DFT results

formula & space group & method & result \\
\hline
monoclinic Ag$_{2}$InZr & P2/m & PET-OMat-S (machine-learned potential) & shear modulus (Hill average) 27.70 GPa; Young's modulus (Hill average) 74.48 GPa; Poisson's ratio (Hill average) 0.344; longitudinal speed of sound in a polycrystal 3.702 km/s; transverse speed of sound in a polycrystal 1.804 km/s; elastic Debye temperature 220.2 K \\
HfRuIrAl & F-43m & rev-vdW-DF2 & shear modulus (Hill average) 120.6 GPa; Young's modulus (Hill average) 306.1 GPa; elastic constant C11 386.9 GPa; elastic constant C12 137.7 GPa; elastic constant C44 118.0 GPa; Poisson's ratio (Hill average) 0.269 \\
tetragonal CoIrSi$_{2}$Sr & I$\bar{4}$m2 & PET-OMat-S (machine-learned potential) & shear modulus (Hill average) 67.97 GPa; Young's modulus (Hill average) 161.8 GPa; elastic constant C11 215.5 GPa; elastic constant C12 67.61 GPa; elastic constant C13 52.37 GPa; elastic constant C33 88.63 GPa \\
tetragonal MoRh$_{2}$Zn & P4/mmm & PET-OMat-S (machine-learned potential) & shear modulus (Hill average) 99.64 GPa; Young's modulus (Hill average) 257.0 GPa; elastic constant C11 362.5 GPa; elastic constant C12 111.2 GPa; elastic constant C13 157.9 GPa; elastic constant C33 260.2 GPa \\
monoclinic CdCu$_{2}$S$_{2}$Se$_{2}$Sn & C2 & MACE-MPA-0 (machine-learned potential) & shear modulus (Hill average) 19.68 GPa; Young's modulus (Hill average) 52.74 GPa; Poisson's ratio (Hill average) 0.340; longitudinal speed of sound in a polycrystal 3.978 km/s; transverse speed of sound in a polycrystal 1.960 km/s; elastic Debye temperature 228.7 K \\
rhombohedral Ga$_{2}$LaZn & R$\bar{3}$m & PET-OMAD-S (machine-learned potential) & shear modulus (Hill average) 34.76 GPa; Young's modulus (Hill average) 89.00 GPa; elastic constant C11 126.5 GPa; elastic constant C12 45.25 GPa; elastic constant C13 44.48 GPa; elastic constant C33 92.50 GPa \\
orthorhombic Hf$_{3}$Pd$_{2}$Sb$_{6}$Ta & Fmm2 & PET-MAD-S 1.6 (machine-learned potential) & shear modulus (Hill average) 39.54 GPa; Young's modulus (Hill average) 105.9 GPa; highest zone-centre vibration of the computed cell 193.9 cm⁻¹; energy of mixing from Ta2PdSb3 and Hf2PdSb3 in the P-4m2 structure 3.336 meV/atom; Poisson's ratio (Hill average) 0.339; longitudinal speed of sound in a polycrystal 3.914 km/s \\
monoclinic Au$_{3}$BiSb$_{2}$Sn$_{6}$ & C2/m & PET-OMat-S (machine-learned potential) & shear modulus (Hill average) 23.58 GPa; Young's modulus (Hill average) 62.23 GPa; highest zone-centre vibration of the computed cell 118.6 cm⁻¹; energy of mixing from AuSn2Sb and AuSn2Bi in the R-3m structure -0.678 meV/atom; Poisson's ratio (Hill average) 0.320; longitudinal speed of sound in a polycrystal 3.135 km/s \\